{"compound": "O-back-bonded Si dangling bond (two Si neighbours plus one O) near SiO2 on Si(001), model 3", "system": "0.7 Å into the Si from interface 2, total charge -1, reaction: Si-H + H in a bond of the channel → bare Si + H2", "method": "HSE06 hybrid DFT", "remark": "one path at one site in one model; the bonds that change differ from those named; the products have a lower arrangement; this method missed its lab check", "reaction energy (final less initial state) [eV]": 0.87}